Computed values

Task: estimate the HSE06 result for triclinic Bi₄O₇ in P-1.
Answer: high-frequency relative permittivity 5.63, refr. index 2.37, double refraction 0.128, below-bandgap Fresnel reflectance 0.166 and electronic polarizability α_e 24.9 Å³ per formula unit

Experiment gives GeO (amorphous) a refractive index of 1.78.
Task: estimate the r2SCAN and r2SCAN+rVV10 result for orthorhombic GeO in Pbcm (remark: has imaginary modes).
Answer: high-frequency relative permittivity 5.62, refr. index 2.37, double refraction 0.236, below-bandgap Fresnel reflectance 0.165, electronic polarizability α_e 4.30 Å³ per formula unit and highest polar longitudinal optical phonon frequency 671 1/cm